DFT results

Q: What does HSE06 on r2SCAN geometries give for an O atom (bonded to 1 In, 1 Ga and 2 Zn; 3.65 Å from the defect) at an O vacancy (charge +2; the missing O was bonded to 1 In, 2 Ga and 1 Zn; nearest metals Zn at 2.0 Å, In at 2.1 Å, Ga at 2.2 Å, Ga at 2.3 Å and In at 3.7 Å) in amorphous In-Ga-Zn oxide (In:Ga:Zn = 3:1:2) (remark: such values missed their lab check; a learned potential made the glass; includes a lasting rearrangement of the glass)?
A: The ¹⁷O C_Q is -3.50 MHz.